DFT results

LC-ωPBE-D3(BJ)/SMD//B3LYP-D4 with no outer waters run on aqueous conversion of [VOF4(H2O)]⁻ (distorted octahedral, singlet) to [VOF4]⁻ (square pyramidal, singlet), balanced by liquid water (remark: not checked against measurements) finished: standard Gibbs free energy change at 25 °C = -12.1 kJ/mol
PBE0-D3(BJ)/SMD//B3LYP-D4 with no outer waters run on aqueous conversion of [In(C6H4O2)(OH)(H2O)3] (octahedral, singlet, ligand bound by 2 phenolic O) to [In(C6H4O2)(OH)(H2O)2] (trigonal bipyramidal, singlet, ligand bound by 2 phenolic O), balanced by liquid water; ligand, in any protonation state: catecholate (remark: not checked against measurements) finished: standard Gibbs free energy change at 25 °C = 10.1 kJ/mol
ωB97M-V/SMD//B3LYP-D4 with no outer waters run on aqueous conversion of [Cu(C4H2O4)(H2O)3] (square pyramidal, doublet, ligand bound by 2 carboxyl O) to [Cu(C4H2O4)(H2O)5] (octahedral, doublet, ligand bound by 1 carboxyl O), balanced by liquid water; ligand, in any protonation state: maleate (remark: not checked against measurements) finished: standard Gibbs free energy change at 25 °C = 17.6 kJ/mol
PBE0-D3(BJ)/SMD//B3LYP-D4 with no outer waters run on aqueous conversion of [Ge(H2PO4)(OH)3(H2O)] (trigonal bipyramidal, singlet, ligand bound by 1 phosphoryl O, protonated at phosphoryl O ×2) to [Ge(H2PO4)(OH)3] (tetrahedral, singlet, ligand bound by 1 phosphoryl O, protonated at phosphoryl O ×2), balanced by liquid water; ligand, in any protonation state: phosphate (remark: not checked against measurements) finished: standard Gibbs free energy change at 25 °C = -5.3 kJ/mol
LC-ωPBE-D3(BJ)/SMD//B3LYP-D4 with no outer waters run on aqueous conversion of [Cu(C2O4)2(H2O)]²⁻ (square pyramidal, doublet, ligand bound by 4 carboxyl O) to [Cu(C2O4)2(H2O)2]²⁻ (octahedral, doublet, ligand bound by 4 carboxyl O), balanced by liquid water; ligand, in any protonation state: oxalate (remark: not checked against measurements) finished: standard Gibbs free energy change at 25 °C = 33.6 kJ/mol
ωB97M-V/SMD//B3LYP-D4 with no outer waters run on [Hf(NH3)(OH)4(H2O)](aq) (distorted O_h, singlet) → [Hf(NH3)(OH)4](aq) (TBP, singlet), balanced by liquid water (remark: not checked against measurements) finished: standard Gibbs free energy change at 25 °C = 12.1 kJ/mol
LC-ωPBE-D3(BJ)/SMD//B3LYP-D4 with no outer waters run on aqueous conversion of [CeCl(OH)(H2O)6]²⁺ (dodecahedral, singlet) to [CeCl(OH)(H2O)7]²⁺ (capped square antiprismatic, singlet), balanced by liquid water (remark: not checked against measurements) finished: standard Gibbs free energy change at 25 °C = 20.7 kJ/mol
ωB97M-V/SMD//B3LYP-D4 with 12 explicit outer waters and a learned potential's vibrations run on aqueous conversion of [Sn(C3H2O4)(OH)2(H2O)2] (octahedral, singlet, ligand bound by 2 carboxyl O) to [Sn(C3H3O4)(OH)3(H2O)2] (octahedral, singlet, ligand bound by 1 carboxyl O, protonated at carboxyl O), balanced by liquid water; ligand, in any protonation state: malonate (remark: not checked against measurements; unsure by about 10 kJ/mol) finished: standard Gibbs free energy change at 25 °C = 12.0 kJ/mol